First-principles data

| crystal | space group | system | method | result |
|---|---|---|---|---|
| La₂ZnPtO₆ | C2/m | - | r²SCAN | conduction-band effective mass 1.20 mₑ |
| Y₃Pt₂Ga₇ | Cmmm | - | r²SCAN | formation energy per atom -0.85 eV/atom |
| ZrBeHg | Cmcm | - | r²SCAN | average Bader charge of Zr 1.31 e; average Bader charge of Be 0.39 e; average Bader charge of Hg -0.86 e |
| RbEuAsS₃ | P2₁/c | Eu-151 Mossbauer data | r2SCAN+rVV10 | Eu Mössbauer isomer shift with respect to EuF₃ -12.1 mm/s; nuclear quadrupole coupling constant of europium 10.81 mm/s; V_zz(Eu) 8.60 ×10²¹ V/m²; Eu-site field-gradient asymmetry parameter 0.70 |
| CdC₂H₃PO₃·H₂O | Pmn2₁ | - | r2SCAN+rVV10 shifted to the HSE06 gap | optical absorption edge at 1 μm⁻¹ (direct transitions only) 5.50 eV; calculated absorption onset relative to the band gap 0.03 eV; optical absorption edge at 10 μm⁻¹ (direct transitions only) 5.58 eV; absorption coefficient at 589 nm from direct transitions 0.00 per μm; photovoltaic efficiency limit of a 0.5 μm film from direct optical transitions 0.0 % |
| Y₃Mg₃CuAgAu | P-6 | - | r²SCAN | unscreened free-carrier plasma energy ħω_p 3.88 eV; minimum principal-axis bare plasma energy ħω_p,min 3.28 eV; lowest plasmon energy ħω_pl 11.77 eV; localized surface plasmon resonance quality factor −ε_1/ε_2 at 633 nm 0.64; α_s (opaque sample) 34 %; luminous transmittance of a 10 nm thick film 31 % |
| MgPd₄In | Cmmm | - | r²SCAN | formation energy per atom -0.54 eV/atom |
| Rb₃UNp₂S₆ | C2/m | - | r2SCAN+rVV10 | neptunium 5f occupation number per atom 4.2; mean energy of the filled neptunium 5f states measured from the valence band edge -0.97 eV; sulfur 3p occupation number per atom 4.8; mean energy of the filled sulfur 3p states measured from the valence band edge -3.65 eV |
| FeCo₂Pt₆ | C2/m | - | r²SCAN | iron 3d occupation number per atom 6.4; iron 3d band centre (filled states only, Fermi level at zero) -3.83 eV; cobalt 3d occupation number per atom 7.6; cobalt 3d band centre (filled states only, Fermi level at zero) -2.70 eV; platinum 5d occupation number per atom 9.0; platinum 5d band centre (filled states only, Fermi level at zero) -3.63 eV |
| ordered Mg₀.₅Hg₀.₂₅Cd₀.₂₅S | I-42m | - | r2SCAN with spin–orbit coupling | hole-band spin splitting 2 meV; valence-band spin-splitting strength α_v 0.13 eV Å; spin-splitting energy ΔE (CB) 0.00 meV |
| Ca₃MgSn₂ | Ibam | - | r²SCAN | tin 5s occupation number per atom 1.7; mean energy of the filled tin 5s states measured from the valence band edge -6.79 eV; tin 5p occupation number per atom 4.5; mean energy of the filled tin 5p states measured from the valence band edge -1.25 eV |
| Cs₂AgHCl₆ | P4₂/mnm | - | r2SCAN+rVV10 | atomic volume 27.7 A^3/atom |
| FrFeF₃ | C2/m | - | r2SCAN+U shifted to the HSE06 gap | optical absorption edge at 1 μm⁻¹ (direct transitions only) 3.84 eV; calculated absorption onset relative to the band gap 0.29 eV; optical absorption edge at 10 μm⁻¹ (direct transitions only) 7.61 eV; absorption coefficient at 589 nm from direct transitions 0.00 per μm; photovoltaic efficiency limit of a 0.5 μm film from direct optical transitions 0.2 % |
| La₂SnGe₂ | P4/mbm | - | r²SCAN | shear elastic modulus 21.0 GPa; Young's modulus (Y) 56.9 GPa; Poisson's coefficient ν 0.35; volumetric mass density 6.76 g/cm³; inverse volume compressibility 64.3 GPa; universal anisotropy index A^U 2.9 |
| CaAu₄Ga₂Al | R-3m | - | r²SCAN | V_zz(Ca) 0.18 ×10²¹ V/m²; Ca-site field-gradient asymmetry parameter 0.00; magnitude of C_Q(Ca) 0.176 MHz; highest pure quadrupole resonance frequency of calcium 0.038 MHz; V_zz(Ga) 10.7 ×10²¹ V/m²; Ga-site field-gradient asymmetry parameter 0.00 |
| ordered Rb₀.₅K₀.₂₅Na₀.₂₅H | Cmcm | - | r²SCAN | electron DOS effective mass 1.7 mₑ; conduction band effective density of states N_c at 300 K 5.4e+19 per cm³; energy difference between the first and second conduction bands 0.45 eV; effective mass of a hole (m*_h) 2.2 mₑ; hole DOS mass m_dh 2.6 mₑ; hole effective density of states (Nv) at 300 K 1.1e+20 per cm³ |
| La₂RhPdP₂ | P-6m2 | - | r²SCAN | colour parameter L* 66; redness (a*) 15; b* -7; C*_ab 16 |
| Mg₂Ga₂Te₂S₃ | P-3m1 | - | r2SCAN+rVV10 | bulk modulus 37 GPa |
| CrNi3Pt | C2/m | - | r2SCAN with spin–orbit coupling | magnetocrystalline anisotropy coefficient 2.43 MJ/m³; magnetocrystalline anisotropy energy 0.23 meV per magnetic atom; anisotropy field B_a 15 T; magnetic hardness parameter κ 4.27; theoretical (BH)_max 33 kJ/m³; spin part of the magnetisation 0.41 T |
| Rb₂NaCrOF₅ | Fmm2 | - | r2SCAN+U | electron DOS effective mass 4.7 mₑ; conduction band effective density of states N_c at 300 K 2.6e+20 per cm³; gap to the next-higher conduction band in the same spin channel 1.72 eV; opposite-spin CB edge relative to the overall CB minimum 1.75 eV; effective mass of a hole (m*_h) 10 mₑ; hole DOS mass m_dh 6.5 mₑ |
| HfTi₂Te | Pnma | - | r²SCAN | formation energy per atom -0.41 eV/atom |
| InZr₄S₈ | R-3m | - | r2SCAN+rVV10 | elastic constant C11 113 GPa; elastic constant C12 18.2 GPa; elastic constant C13 -3.8 GPa; elastic constant C33 14.2 GPa; elastic constant C44 14.5 GPa; elastic constant C14 -4.6 GPa |
| Ag₃CuF₆ | P2₁/c | - | r²SCAN | elastic constant C46 -3.4 GPa |
| BaNi4Ga6 | P-6m2 | - | r²SCAN | N_5d(E_F) of Ba in states/(eV·Ba atom) 0.28; N_3d(E_F) of Ni in states/(eV·Ni atom) 0.45; N_4s(E_F) of Ga in states/(eV·Ga atom) 0.050; N_4p(E_F) of Ga in states/(eV·Ga atom) 0.21 |
| CoWTeO₆ | P2₁2₁2 | - | r2SCAN+U+rVV10 | average Bader charge of Co 1.46 e; average Bader charge of W 3.01 e; average Bader charge of Te 2.48 e; average Bader charge of O -1.16 e |
| cubic perovskite RbVF₃ | - | - | r2SCAN+U | formation energy per atom -3.07 eV/atom |
| CaZn4 | I4/mmm | - | r²SCAN | plasma energy 6.29 eV; rms band velocity at the Fermi level 9.60 ×10⁵ m/s; bulk resistivity × electron mean free path 12.5 ×10⁻¹⁶ Ω m²; ħω_p,min 6.26 eV; maximum plasma frequency 6.35 eV; ρλ along the most favorable axis 12.0 ×10⁻¹⁶ Ω m² |
| wolframite-type NiMoO4 | P2/c | - | r2SCAN+U | average Bader charge of Ni 1.43 e; average Bader charge of Mo 2.90 e; average Bader charge of O -1.08 e |
| HfTa₂Se₄S₂ | Pm | - | r2SCAN+rVV10 | elastic constant C46 0.6 GPa |
| PdGa₂Sn | P2₁/m | - | r²SCAN | real dielectric function ε_1(633 nm) -19; imaginary part of the dielectric function at 633 nm 32 |
| Mo₂Ni₃Si | Amm2 | - | r²SCAN | net spin moment 0.10 μB/atom |
| WCo₇ | P-6m2 | - | r²SCAN | Im ε_inter at ħω = 3 eV 26; Im ε_inter at ħω = 5 eV 7.5 |